With GFN1-xTB (tight binding), we obtain for SnGeSi10 in Pm a bulk modulus of 82 GPa.
With PET-OMAD-S (machine-learned potential), we obtain for ordered Al0.75Ga0.25Sb0.75As0.25 in R3m a bulk modulus of 54 GPa.
With DFT (PBEsol), we obtain for In5AlAs4P2 in Pmm2 a bulk modulus of 62 GPa.
With SevenNet-0 (machine-learned potential), we obtain for Be4TiV in F-43m a bulk modulus of 125 GPa.
With PET-OMat-S (machine-learned potential), we obtain for CoNiP2 in Pmma a bulk modulus of 176 GPa.
Calculations on Ga6P5N in Cm with MACE-MPA-0 (machine-learned potential) yield a bulk modulus of 56 GPa.
Calculations on FeCoPt2 in Pmmm with MACE-MPA-0 (machine-learned potential) yield a bulk modulus of 214 GPa.
Calculations on GeSi13 in R3m with MACE-MPA-0 (machine-learned potential) yield a bulk modulus of 85 GPa.